Calculated properties

K2NiF4-type MnO4Sr2 by r²SCAN-L (remark: not the ground state) -> net spin moment 0.43 μ_B/atom
tetragonal Ag2CuIn [I4/mmm] by PET-OMat-S (machine-learned potential) -> lowest zone-center optical phonon frequency (negative if imaginary) 67.41 1/cm
trigonal ordered Hg0.5Zn0.5Se [P3m1] by LDA (remark: doubtful: it includes the strain energy of another functional's geometry) -> heat of formation -0.37 eV atom⁻¹
hexagonal AlRbSi [P-6m2] by RPA@r²SCAN -> heat of formation -0.10 eV atom⁻¹
monoclinic Al2Li2Se3Te [C2] by r2SCAN -> a 12.42 Å, b-axis length 5.949 Å, c-axis length 6.067 Å, theoretical density 3.616 g/cc, average nearest-neighbor distance 2.466 Å, angle between the a and c axes of the conventional cell 117.7 deg
trigonal Ga3PdSc2 [P3m1] by PET-MAD-S 1.6 (machine-learned potential) (remark: without LO-TO splitting) -> highest Γ-point phonon frequency 242 1/cm
tetragonal PbSe2 [I4/mcm], under 1.5 GPa by LDA -> volume 24.9 Å³ per atom
La2BiO2 [I4/mmm] by HSE12s -> volume 23.6 Å³ per atom
monoclinic Ni2W3 [C2/m] by SevenNet-l3i5 (machine-learned potential) -> GH 50.97 GPa, VRH-averaged elastic modulus E 142.3 GPa, ν_VRH 0.396, longitudinal sound speed in the polycrystalline material 4.328 km/s, speed of sound (shear waves, polycrystal) 1.794 km/s, ΘD (elastic) 250.6 K
monoclinic C3IN [P21/m] by HSE06+D3 -> theoretical bandgap energy 4.32 eV
monoclinic AlB2CrMn [C2/m] by r2SCAN -> longitudinal sound speed in the polycrystalline material 9.427 km/s, speed of sound (shear waves, polycrystal) 5.810 km/s, ΘD (elastic) 915.2 K
rhombohedral F6PdPt [R-3] by SG4 -> heat of formation -1.13 eV atom⁻¹